First-principles data

| crystal | space group | case | method | remark | result |
|---|---|---|---|---|---|
| In₃P₂As | Pm, monoclinic | - | hybrid DFT (HSE06) | - | E_f -0.3 eV atom⁻¹ |
| HfMn | Fd-3m, cubic | - | DFT-LDA | - | DOS near EF (about ±0.4 eV) 1.261 states/eV per atom |
| D022 NbPd₃ | I4/mmm, tetragonal | - | r2SCAN-L | - | DOS near EF (about ±0.4 eV) 0.522 states/eV per atom |
| Ca₂YAu₃(010) surface | Cmmm, orthorhombic | thickness t = 15.2 Å | DFT-LDA | - | DOS near EF (about ±0.2 eV) 0.604 states/eV per atom |
| Cu₂HgSnS₂Se₂ | C2, monoclinic | P substituting for S (PS), site fraction 1/8 | hybrid DFT (HSE06) | - | substitution energy E_sub 1.4 eV |
| 6H-perovskite Ba₃CaRu₂O₉ | - | - | hybrid DFT (HSE06) | not the ground state | calculated maximum gap around the Fermi energy 1.634 eV; calculated energy of the lowest unoccupied state relative to the highest occupied state 1.634 eV; maximum site-projected spin moment 1.158 μ_B |
| monoclinic cobalt monogermanide | - | - | r2SCAN+rVV10 | doubtful: it includes the strain energy of another functional's geometry | E_f -0.1 eV atom⁻¹ |
| Sr2Cu | Pnma | La substituting for Sr (site 1 of 2), 1 in 16 | DFT (r2SCAN) | - | lattice constant a 6.906 angstrom; b-axis length 4.315 angstrom; unit cell dimension c 15.43 angstrom; average bond length at the dopant site (3 nearest neighbors) 2.947 angstrom; ΔV_atom/V_atom -1.504 % |
| CaHfNi2 | P4/mmm | Cd substituting for Ca, 25% Cd | DFT (r2SCAN) | - | DOS near EF (about ±0.4 eV) 0.582 states/eV per atom |
| Pt₂Pd(110) surface | I4/mmm, tetragonal | thickness t = 9.8 Å | DFT-LDA | - | DOS near EF (about ±0.2 eV) 1.862 states/eV per atom |
| SrAgBiSe₃ | P2₁/m, monoclinic | neutral vacancy on the Se sublattice (VSe) (next to 1 Ag, 2 Bi and 3 Sr), supercell of 24 atoms | hybrid DFT (HSE06) | - | calculated maximum gap around the Fermi energy 1.605 eV; calculated energy of the lowest unoccupied state relative to the highest occupied state 1.605 eV |
| Ca₂ScCuO₆ | Fm-3m, cubic | - | PBEsol+DMFT | - | highest long-lived on-site d-electron moment in the paramagnetic (PM) phase 0.000 μ_B; maximum equal-time d-shell moment 0.993 μ_B |
| PbBiO2Cl | P21/m | Ge substituting for Bi, 1 in 8 | DFT (PBEsol) | doubtful: it relaxed to a cell whose proportions differ from the given one's by over 8% | total spin magnetic moment of the cell 1 μ_B; maximum site-projected spin moment 0.175 μ_B |
| Sr₂Cu₄GaSn₃ | P-4m2, tetragonal | neutral vacancy on the Sn sublattice (VSn) (5-fold site), relative to the pure elements, supercell of 30 atoms | rev-vdW-DF2 | doubtful: it includes the strain energy of another functional's geometry | formation enthalpy 1.5 eV |
| IrRhAl₂(110) surface | Fm-3m, cubic | thickness t = 8.4 Å | DFT (PBEsol) | - | work function φ 5.0 eV |
| CaFeOSe | P2₁, monoclinic | - | hybrid DFT (HSE06) | - | lattice constant a 3.894 angstrom; b-axis length 5.940 angstrom; unit cell dimension c 6.917 angstrom |
| LiCuAl₂Se₄ | I-4, tetragonal | neutral vacancy on the Li sublattice (VLi), supercell of 64 atoms | r2SCAN+D3(BJ) | doubtful: the moment doesn't fit the electron count, so bands are partly filled on this k-mesh | total spin magnetic moment of the cell 0.751 μ_B; maximum site-projected spin moment 0.081 μ_B |
| Cs5AgBr4 | I4/mmm | (110) surface, 7.2 Å film | hybrid DFT (HSE06) | - | calculated bandgap energy 2.5 eV |
| ordered Mg₀.₂₅Cd₀.₅Zn₀.₂₅Te₀.₇₅S₀.₂₅ | Cm, monoclinic | - | PET-OMAD-S (machine-learned potential) | - | bulk modulus 44 GPa |
| NaScS₂(11-20) surface | R-3m, rhombohedral | thickness t = 5.6 Å | SevenNet-l3i5 (machine-learned potential) | - | surface energy γ 0.8 J m-2 |
| La₃Au₈In₃ | C2/m, monoclinic | - | DFT (r2SCAN) | - | DOS near EF (about ±0.4 eV) 0.499 states/eV per atom |
| rubidium trichlorostannate(100) surface | P2₁/m, monoclinic | thickness t = 10.9 Å | hybrid DFT (HSE06) | - | calculated bandgap energy 4.3 eV |
| MgCd₂STe₂(11-20) surface | P3m1, trigonal | thickness t = 4.4 Å | SG4 | - | calculated bandgap energy 2.4 eV |
| WInO₄ | P2₁/c, monoclinic | - | DFT (r2SCAN) | - | DOS near EF (about ±0.4 eV) 0.401 states/eV per atom |